According to HSE, the yttrium–zirconium complex (Y_Al–Zr_Al) in corundum (Al2O3) (most favourable atomic arrangement for each defect charge) (remark: not checked against measurements) has a lowest principal value of the elastic dipole tensor for q = +1, E_F = E_VBM (positive = expansive) of 32.4 eV, a middle of the three eigenvalues of the elastic dipole P, charge state q = +1, Fermi level pinned at the VBM, P > 0 for expansion of 40.4 eV and a maximum eigenvalue of the elastic dipole tensor P_ij for q = +1 and E_F = E_VBM (positive = expansive) of 40.4 eV.
According to HSEsol, the aluminum–aluminum complex (Al_Si–Al_Si) in Si2N2O [Cmc21, orthorhombic] (most favourable atomic arrangement for each defect charge) (remark: the supercell may bias an open shell's anisotropy; not checked against measurements) has a lowest principal value of the elastic dipole tensor for q = -1, E_F = E_VBM (positive = expansive) of 8.0 eV, a middle of the three eigenvalues of the elastic dipole P, charge state q = -1, Fermi level pinned at the VBM, P > 0 for expansion of 14.7 eV and a maximum eigenvalue of the elastic dipole tensor P_ij for q = -1 and E_F = E_VBM (positive = expansive) of 17.8 eV.
At the HSE level, the gallium–magnesium complex (Ga_As–Mg_Ga) in zincblende GaAs (most favourable atomic arrangement for each defect charge) shows a lowest eigenvalue of the elastic dipole tensor in charge state 0 (positive for lattice expansion) of 0.7 eV, a P_2 (q = 0), elastic dipole tensor eigenvalue with P_1 ≤ P_2 ≤ P_3 (positive for expansion) of 6.6 eV and a highest principal component of the elastic dipole tensor, P_max (charge state 0, positive for expansion of the host) of 11.5 eV.
According to DD-r²SCAN, Ga on Hf's site next to Ti on Hf's site in HfZrO4 [Pc] (an ordered alloy, in its lowest form at each charge) (remark: the pair may not be bound; the supercell may bias an open shell's anisotropy; not checked against measurements) has a lowest principal value of the elastic dipole tensor for q = -2, E_F = E_VBM (positive = expansive) of -3.5 eV, a middle of the three eigenvalues of the elastic dipole P, charge state q = -2, Fermi level pinned at the VBM, P > 0 for expansion of -0.1 eV and a maximum eigenvalue of the elastic dipole tensor P_ij for q = -2 and E_F = E_VBM (positive = expansive) of 4.4 eV.